Computed values

r²SCAN+rVV10 gives a (10-10) slab of NiAs-type lanthanum monoiodide (I termination above 2 La) an out-of-plane displacement of outer iodine atoms (positive away from the slab centre) of 0.12 angstrom. HSE06 gives the Te-O pair (Te_Si–O_i) in elemental silicon-I an Eb (EF at the VBM, isolated defects minus complex) of 0.13 eV, an Eb (EF at midgap, isolated defects minus complex) of 0.13 eV, an Eb (EF at the CBM, isolated defects minus complex) of 0.04 eV and an Eb (neutral pair from neutral constituents, isolated defects minus complex) of 0.04 eV. r2SCAN predicts that a (11-20) slab of Ga2CoZr6 (P-62m, hexagonal) (Zr termination above 2 Zr) has an electron work function of 3.62 eV. HSE06 gives a (110) slab of GaHg2AgS4 (I-42m, tetragonal) (half a layer of Hg termination above S, from the bulk band edges) an electron affinity of 5.27 eV. r2SCAN gives a (100) slab of In4AgMg5 (P4/mmm, tetragonal) (5 Mg termination above AgIn4) an electron work function of 3.52 eV. r2SCAN predicts that the (001) surface of HfZrO4 (P-4m2) (ending in O over Zr, from the bulk band edges) has an ionisation energy of 8.18 eV. r²SCAN+rVV10 with HSE06 band edges gives N on Se's site in GeSiSe3 (C2/m) (site 4i at 0.15 0 0.59) a trap level Et − Ev (1−/0) of 0.11 eV and a trap depth Ec − Et (1−/0) of 1.43 eV. r²SCAN with HSE06 band edges predicts that Al incorporated on the Si sublattice in MgCa2Li4Si2N6 (C2/m, monoclinic) (remark: further charges may be stable) has a number of singly occupied orbitals in the 0 charge state of 1 and a number of singly occupied orbitals in the -1 charge state of 0.00. r²SCAN+rVV10 with HSE06 band edges predicts that the C self-interstitial in Sc2CF2 (P-3m1, trigonal) has a trap level Et − Ev (3+/4+) of 0.42 eV, a trap depth Ec − Et (3+/4+) of 1.44 eV, a trap level Et − Ev (2+/3+) of 0.64 eV, a trap depth Ec − Et (2+/3+) of 1.21 eV, a trap level Et − Ev (1+/2+) of 0.81 eV and a trap depth Ec − Et (1+/2+) of 1.05 eV. r2SCAN gives a (10-11) slab of Nb4FeS8 (P63/mmc, hexagonal) (half a layer of Fe termination above 2 S, 2 S and 4 Nb) an out-of-plane displacement of outer iron atoms (positive away from the slab centre) of -1.06 angstrom. HSE06 predicts that a (110) slab of ZnCdO2 (Pna21, orthorhombic) (O termination above Zn, from the bulk band edges) has an electron affinity of 5.15 eV. r²SCAN with HSE06 band edges predicts that Si on P's site in 2-MnP4 (P-1) (site 2i at 0.4 0.3 0.96, in the growth that favours it most) has a defect formation energy E^f for a mid-gap Fermi level of 0.44 eV.